Simulation summary

HSE06 ΔSCF on r2SCAN+rVV10 geometries predicts that an F atom (in BF2; bonded to B) of reacted BF3 (split into BF2 (on Hf and O) and F (on Hf)) on clean monoclinic HfO2(001) slab (at a coverage of 0.95/nm²) (remark: not checked against measurements; the surface is metastable, as it has a lower form; other products may be lower) has a F 1s BE shift (reference: F attached to B in BF3 vapor) of -3.59 eV.